First-principles data

r2SCAN+rVV10 run on Ge(111):H, one H on each top Ge atom, after substituting Cl for 7.2 H per nm², in-plane supercell area: 1.25 nm2 (remark: from a provisional projection) finished: back-bond strength as mean ICOHP before modification, Ge–Ge bonds that stay intact at surface Ge bonding to 1 added Cl = -5.29 eV, final-state average ICOHP of the unbroken back bonds to Ge of surface Ge atoms having 1 added Cl neighbours = -5.29 eV